- CuBe in Pm-3m: DFT (r2SCAN) vF (rms) 12.16 10⁵ m/s, plasma frequency ωp along a 9.73 eV, plasma frequency for light polarized along b 9.73 eV, plasma frequency along the c axis 9.73 eV
- Er2Rh12Ge7 in #174: DFT (r2SCAN) vF (rms) 2.88 10⁵ m/s, plasma frequency ωp along a 1.55 eV, plasma frequency for light polarized along b 1.55 eV, plasma frequency along the c axis 2.89 eV
- YNiAl3 in #62: DFT (r2SCAN) vF (rms) 4.90 10⁵ m/s, plasma frequency ωp along a 2.89 eV, plasma frequency for light polarized along b 5.09 eV, plasma frequency along the c axis 2.28 eV
- LaGd2Ni9 in #166: DFT (r2SCAN) vF (rms) 2.14 10⁵ m/s, plasma frequency ωp along a 2.51 eV, plasma frequency for light polarized along b 2.51 eV, plasma frequency along the c axis 2.48 eV
- Ni13Zn3 in #139: DFT (r2SCAN) vF (rms) 3.72 10⁵ m/s, plasma frequency ωp along a 5.21 eV, plasma frequency for light polarized along b 5.21 eV, plasma frequency along the c axis 4.65 eV
- CeNiAl in P-62m: DFT (r2SCAN) vF (rms) 2.08 10⁵ m/s, plasma frequency ωp along a 1.50 eV, plasma frequency for light polarized along b 1.50 eV, plasma frequency along the c axis 2.66 eV
- Fe5CoAl6 in #10: DFT (r2SCAN) vF (rms) 2.22 10⁵ m/s, plasma frequency ωp along a 2.52 eV, plasma frequency for light polarized along b 1.93 eV, plasma frequency along the c axis 2.43 eV
- beta1-trinickel silicide: DFT (r2SCAN) vF (rms) 1.66 10⁵ m/s, plasma frequency ωp along a 1.96 eV, plasma frequency for light polarized along b 1.96 eV, plasma frequency along the c axis 1.96 eV